Calculated properties

crystal  space group  system  functional  remark  axial hyperfine parameter b for ¹⁸³W (with A∥ = a + 2b) [MHz]
monoclinic hafnium oxide  No. 14  lutetium–tungsten complex (LuHf–WHf), charge -1, spin 1, about C1 symmetry, nucleus: W with 7 O at 1.99 to 2.19 Å, part of the defect and with the most spin  PBEsol on HSE06 geometries  transition-metal guests' couplings missed their lab check; the orbital term is left out, and may be large; the isotropic part lacks core polarization  9.95
ordered Hf0.5Zr0.5O2  No. 7  lanthanum–tungsten complex (LaZr–WHf), polar orthorhombic phase, Hf and Zr in alternate (001) planes, charge -1, spin 1, about C1 symmetry, nucleus: W with 7 O at 1.93 to 2.26 Å, part of the defect and with the most spin  HSE06  transition-metal guests' couplings missed their lab check; the orbital term is left out, and may be large; the isotropic part lacks core polarization; in a test radical the isotropic part was over 25% off the all-electron value  9.46
IGZO (InGaZnO4)  No. 10  tungsten–vacancy complex (WIn–VIn), Ga and Zn ordered in rows, charge -1, spin 1/2, on the In site with 6 O at a mean 2.19 Å and the In site with 6 O at a mean 2.19 Å, about C1 symmetry, nucleus: W with 6 O at 1.81 to 2.16 Å, part of the defect and with the most spin  r2SCAN on HSE06 geometries  transition-metal guests' couplings missed their lab check; sensitive to the k-mesh; the orbital term is left out, and may be large; the isotropic part lacks core polarization; in a test radical the isotropic part was over 25% off the all-electron value  -29.6